Simulation summary

Calculations on the removal of one surface atom as AgCl(g) on Cl-covered Ag(100) at a coverage of 6.0 Cl atoms/nm², starting from the clean surface (1.33 nm² cell) with r²SCAN+rVV10 (remark: not checked against measurements; an upper bound) yield a removal energy at the easiest site found, with any ligands taken from the surface of 3.62 eV.
With B3LYP-D4/C-PCM with no outer waters, we obtain for the [Cd(HO2)3(H2O)2]⁻ anion in water (distorted trigonal bipyramidal, singlet, ligand bound by 3 O, protonated at O ×3; ligand, in any protonation state: peroxide) a distance from the cadmium center to the ligand's closest coordinating oxygen of 2.218 Å, a longest bond length from Cd to the ligand's O of 2.245 Å, a shortest Cd–OH2 bond length of 2.407 Å and a longest Cd–OH2 bond length of 2.494 Å.
With PBE0-D3(BJ)/SMD//B3LYP-D4 with 12 explicit outer waters, we obtain for the ionization of the monoanion [TaO(OH)4(H2O)]⁻ to the dianion [TaO(OH)5]²⁻ and H⁺ in aqueous media (remark: the same calculation in ωB97M-V/SMD missed its lab check; the method's mean absolute error on like measurements is 2.2 log units) a pKa (25 °C) of 7.4.
With r²SCAN+rVV10, we obtain for a 4-atom Cu cluster on Ru(0001), with a full layer of H in fcc hollows (lowest heaped or upright form) a minimum Cu–Cu distance within the cluster of 2.36 Å, a min. distance to a surface hydrogen atom of 1.86 Å, a total Bader charge of the cluster of 0.69 e, a total Hirshfeld spin moment of the cluster of 0.0 Bohr magnetons and an adhesion energy from a single-point free-cluster reference at the supported geometry (positive if bound) of 6.93 eV.
Calculations on an O atom (bonded to 2 In and 1 Ga at 1.83 to 2.12 Å) in amorphous InGaZnO4 quenched at 270 K/ps (defect-free, quenched sample 2) with r²SCAN with semicore states (remark: such values missed their lab check; a learned potential made the glass) yield a ¹⁷O QCC (C_Q) of 4.68 MHz.
With PBE0-D3(BJ)/SMD//B3LYP-D4, we obtain for Si-Si oxidation in SiH2(SiH3)-SiH3 (Si cluster model) by aqueous H2O2 + HCl (3 further explicit waters, etchant at 1 mol/L, its parts already together, one-step oxidation) (remark: this method missed its lab check; the change with temperature is unreliable) a log10 of the reaction rate per bond in 1/s from the Eyring equation at 80 °C with the preassociated etchant complex at 1 M of -7.2.
Calculations on the reaction Mo(Cp)* → Mo(cyclo[CCHCHCHCH])* + H* on Si-terminated hexagonal MoSi2(10-11) with optB88-vdW//rev-vdW-DF2 (remark: this method puts whole depositions too far uphill) yield a ΔEr (each adsorbed species calculated separately) of 0.08 eV.
Calculations on gaseous PH(NMe2) (name: (dimethylamido)hydridophosphorus) with ωB97X-D3(BJ) yield a ZPE correction of 2.484 eV.
With PBEsol, we obtain for anti-site disordering in Al2Y (Fd-3m) (long-range order parameter 0.76, where 1 is ordered and 0 random) an rms displacement u_rms of atoms from their lattice sites of 0.21 Å and a largest principal strain against the perfect crystal at equal volume (in any cell, uncertain by up to 2 points) of 1.0 %.
With LC-ωPBE-D3(BJ)/SMD//B3LYP-D4, we obtain for aqueous-phase Si–C scission by OH⁻ in the Si(CH2SiH3)(OH)2-CH2SiH3 cluster model of SiC or SiCO (3 further explicit waters, etchant at 1 mol/L, associative path) (remark: this method missed its lab check) a complexation free energy at 25 °C (reactant complex minus separated reactants) of -6.2 kJ mol⁻¹, a ΔG_TS1 relative to the sum of the isolated reactants (Si–O bond making, T = 25 °C) of 64.3 kJ mol⁻¹, a Gibbs free energy of the intermediate (adduct) relative to the separated reactants at 25 °C of 46.3 kJ mol⁻¹, a ΔG of TS2 vs. separated reactants (Si–C cleavage + H transfer, 25 °C) of 121.1 kJ mol⁻¹ and a ΔG of the product complex vs. separated reactants (25 °C) of -79.9 kJ mol⁻¹.
Calculations on SiH2OC(CH3)(CHC(CH3)(O)) adsorbed on Sc/Si-terminated ScSi(010) (axes c < a < b) with optB88-vdW//rev-vdW-DF2 (remark: the same calculation in rev-vdW-DF2 missed its lab check; the program warned about an electronic state) yield an E_f (vs. CH4(g), H2O(g), SiH4(g), H2(g)) of 1.56 eV.
Calculations on an interstitial B atom (B_i) in 4H-carborundum (in the lowest form on its migration path) with r2SCAN (remark: not checked against measurements) yield a trace of the relaxation volume tensor for q = +1, EF at the VBM of 2.8 Å³ and a trace of the relaxation volume tensor for q = +1, EF at the CBM of 3.2 Å³.